First-principles data

## clean Ru(0001), reaction Al(iBu)3 → C12H26Al* + H* (by C-H scission; Al(iBu)3 = triisobutylaluminium) at a full inhibitor layer of butanethiol (bound by BuSH → C4H9S* + ½ H2; 5.7 per nm²), 1.57 nm² cell, gas at 10 Pa
transition-state theory on r2SCAN+rVV10 results
remark: not checked against measurements; from a constrained structure, not a true saddle; the final products' energy is unknown; the inhibitors move aside, over an unknown barrier; with estimated vibrations
log10 of the net rate per site in s⁻¹, ignoring competing reactions (150 °C): -34.8
log10 of the net rate per site in s⁻¹, ignoring competing reactions (250 °C): -28.7
log10 of the net rate per site in s⁻¹, ignoring competing reactions (350 °C): -24.4

## methylated amorphous SiO2 with 2.8 Si-CH3/nm² and 1.4 OH/nm² (model of SiOCH), reaction O-H* + CoCp(CO)2 → O-Co(CO)2* + CpH (CoCp(CO)2 = dicarbonyl(cyclopentadienyl)cobalt) at a full inhibitor layer of acetic acid (bound by AcOH + OH* → C2H3O2* + H2O; 0.7 per nm²), 1.45 nm² cell
ωB97M-V//r2SCAN+rVV10 results
remark: not checked against measurements; one patch of a glass that a learned potential made; the slab may have a lower form
transition-state energy (relative to the separated reactants): 2.20 eV
activation barrier (from the adsorbed state): 3.02 eV
shift of the transition-state energy by the inhibitor (inhibited less uninhibited surface, each at its best site): 1.01 eV
reaction energy (from the separated reactants to the adsorbed products): 1.16 eV
reaction energy (from the separated reactants to the separated products): 2.00 eV

## amorphous HfO2 with 6.7 OH/nm², reaction HfCl4 → HfCl3* + Cl* at a full inhibitor layer of octylphosphonic acid (bound by OctPO3H2 + OH* → PC8H17O3* + H* + H2O; 5.0 per nm²), 1.19 nm² cell, gas at 10 Pa
transition-state theory on rev-vdW-DF2//r2SCAN+rVV10 results
remark: not checked against measurements; from a constrained structure, not a true saddle; one patch of a glass that a learned potential made; the final products' energy is unknown; the reference layer relaxed to a lower form; with estimated vibrations
log10 of the net rate per site in s⁻¹, ignoring competing reactions (150 °C): -45.0
log10 of the net rate per site in s⁻¹, ignoring competing reactions (250 °C): -36.7
log10 of the net rate per site in s⁻¹, ignoring competing reactions (350 °C): -31.1

## clean W(110), reaction MoO2Cl2 → MoOCl2* + O* at a full inhibitor layer of butanethiol (bound by BuSH → C4H9S* + ½ H2; 6.1 per nm²), less one molecule per cell,, 1.48 nm² cell
optB88-vdW//r2SCAN+rVV10 results
remark: not checked against measurements; the reference layer relaxed to a lower form
reaction energy (from the separated reactants to the adsorbed products): -3.96 eV

## bare Cu(111), H2O adsorbed on a full inhibitor layer of diethyl sulfide (bound by Et2S → C4H9S* + ½ H2; 2.7 per nm²), 1.48 nm² cell, gas at 10 Pa
transition-state theory on optB88-vdW//r2SCAN+rVV10 results
remark: r2SCAN+rVV10 missed its lab check on layers' densities and losses
log10 of the equilibrium fractional coverage by the intact molecule, ignoring reactions (250 °C): -7.5

## pristine TiN(100), reaction [C8H17S]* + Ru(EtCp)2 → EtCp* + [C8H17S]Ru(EtCp) (Ru(EtCp)2 = bis(ethylcyclopentadienyl)ruthenium) at a full inhibitor layer of 1-octanethiol (bound by OctSH → C8H17S* + ½ H2; 5.6 per nm²), 1.78 nm² cell, gas at 10 Pa
transition-state theory on r2SCAN+rVV10 results
remark: not checked against measurements; from a constrained structure, not a true saddle; its electronic state is in doubt; with estimated vibrations
log10 of the prefactor of the reaction from the adsorbed state in s⁻¹ (250 °C): 13.5
log10 of the rate constant of the reaction from the adsorbed state in s⁻¹ (250 °C): -111.1